{"compound": "V6PdGa", "space_group": "No. 200", "method": "DFT-r2SCAN", "formation enthalpy [eV atom⁻¹]": -0.20}
{"compound": "PbSnTeO6", "space_group": "No. 163", "method": "DFT-r2SCAN", "formation enthalpy [eV atom⁻¹]": -1.43}